Simulation summary

compound, system, functional, remark, log10 of the ratio of the uptake rate on W(110) to that on SiOCH at 150 °C, log10 of the ratio of the uptake rate on W(110) to that on SiOCH at 250 °C, log10 of the ratio of the uptake rate on W(110) to that on SiOCH at 350 °C
"bare W(110) versus methylated amorphous SiO2 (a model of SiOCH), with 2.8 Si-CH3 and 1.4 OH per nm²", "initial uptake of tetrakis(dimethylamido)hafnium after the inhibitor acetic acid (100 Pa; a layer with a one-molecule gap in each cell wherever it stays, which leaves SiOCH with none), precursor at 10 Pa", transition-state theory on optB88-vdW//r2SCAN+rVV10 (no better than guessing on published processes), "r2SCAN+rVV10 missed its lab check on sticking probabilities; first steps on ideal surfaces, not a film's selectivity; one patch of a glass that a learned potential made; the slab may have a lower form; this approach missed its lab check on selectivity; uptake on SiOCH may be too high; uptake on W(110) is rough", -28.1, -24.8, -22.5